DFT results

Calculations on a (0001)-oriented hexagonal Ba2IrPtGa2 surface in #187 with r2SCAN+rVV10 yield a surface energy per unit area of 0.92 J/m2.

With r2SCAN+rVV10, we obtain for a (0 1 0)-oriented orthorhombic CaThSi3 surface in #65 a surface energy per unit area of 0.79 J/m2.

Calculations on a (0 1 0)-oriented orthorhombic Zr5Ni2 surface in #65 (spin polarisation off) with DFT-r2SCAN yield a surface energy per unit area of 1.58 J/m2.

With r2SCAN+rVV10, we obtain for a (2 2 1)-oriented cubic AcPt3S4 surface in #223 a surface energy per unit area of 1.03 J/m2.

Calculations on a (1 1 1)-oriented orthorhombic LuNiSi3 surface in #65 (spin polarisation off) with DFT-r2SCAN yield a surface energy per unit area of 1.58 J/m2.

With r2SCAN+rVV10, we obtain for a (10-11)-oriented hexagonal ThRu3B2 surface in #191 a surface energy per unit area of 2.49 J/m2.

With DFT-r2SCAN, we obtain for a (10-10)-oriented trigonal CaPtAl4Si2 surface in #164 (remark: perhaps lowered by a distortion) a surface energy per unit area of 1.09 J/m2.

With DFT-PBE, we obtain for a (0001)-oriented trigonal NaPa2As3 surface in #164 (same orientation, cut at a different position) a surface energy per unit area of 0.58 J/m2.

Calculations on a (2 1 1)-oriented cubic Pd3US4 surface in #223 with r2SCAN+rVV10 yield a surface energy per unit area of 1.03 J/m2.

Calculations on a (0 1 0)-oriented orthorhombic CsTaNbS4 surface in #35 with DFT-r2SCAN yield a surface energy per unit area of 0.32 J/m2.

Calculations on a (1 0 1)-oriented tetragonal CsPt2As2 surface in #139 with r2SCAN+rVV10 (remark: perhaps lowered by a distortion) yield a surface energy per unit area of 0.48 J/m2.

Calculations on a (1 0 0)-oriented rocksalt ThSe surface with r2SCAN+rVV10 yield a surface energy per unit area of 0.95 J/m2.